{"compound": "O vacancy near the interface of a-Al2O3 on In2O3(001) in the bixbyite (Ia-3) structure", "system": "2.5 Å inside c-In2O3 (bixbyite) from interface #2, site with 4 In neighbours", "method": "HISS", "remark": "one site in one model; the same calculation in HSE06 missed its lab check", "E(+2/+1) − EV in bixbyite In2O3 [eV]": 3.42, "E(+1/0) − EV in bixbyite In2O3 [eV]": 3.45}